Calculated properties

aminated monoclinic HfO2(001) (bridging NH2: 3.8 nm⁻², bridging OH: 3.8 nm⁻²), Cl atom (bonded to B; accepting an H bond from N; one of 2 alike) of intact adsorbed BCl3, surface concentration Γ = 0.95 nm⁻² | r²SCAN ΔSCF on r²SCAN+rVV10 geometries (remark: not checked against measurements; the surface is metastable, as it has a lower form) | Cl 2p3/2 XPS chemical shift referenced to the Cl atom bonded to B in the free BCl3 molecule -3.38 eV | initial-state contribution to the Cl 2p3/2 core-level shift relative to Cl bonded to B in gas-phase BCl3 -2.03 eV | final-state term of ΔBE(Cl 2p3/2) vs. gas-phase BCl3 (reference Cl bonded to B) -1.35 eV
β-Si3N4(10-10) with 4.5 NH2 and 4.5 NH per nm², Cl atom (bonded to Al; accepting 2 H bonds from N) of intact adsorbed AlMe2Cl, coverage 0.76 per nm² | HSE06 ΔSCF on r²SCAN+rVV10 geometries (remark: not checked against measurements) | core-level Cl 2p3/2 binding-energy shift relative to Cl bonded to Al in gaseous AlMe2Cl -2.18 eV
wurtzite ZnO(10-10) bearing 11.9 F per nm² after fluorination, Cl atom (bonded to Hf, and to 2 Zn of the surface) of intact adsorbed HfCl4, surface concentration Γ = 0.75 nm⁻² | r²SCAN ΔSCF on r²SCAN+rVV10 geometries (remark: not checked against measurements; the surface is metastable, as it has a lower form; at best metastable, as a reacted form is lower; a bond of the surface opens) | Cl 2p3/2 XPS chemical shift referenced to the Cl atom bonded to Hf in the free HfCl4 molecule -0.09 eV | initial-state contribution to the Cl 2p3/2 core-level shift relative to Cl bonded to Hf in gas-phase HfCl4 1.27 eV | final-state term of ΔBE(Cl 2p3/2) vs. gas-phase HfCl4 (reference Cl bonded to Hf) -1.36 eV
clean m-ZrO2(-111), Cl atom (bonded to Al, and to Zr of the surface; one of 2 alike) of intact adsorbed AlCl3, surface concentration Γ = 0.75 nm⁻² | PBEsol ΔSCF on r²SCAN+rVV10 geometries (remark: not checked against measurements; at best metastable, as a reacted form is lower) | Cl 2p3/2 XPS chemical shift referenced to the Cl atom bonded to Al in the free AlCl3 molecule -2.08 eV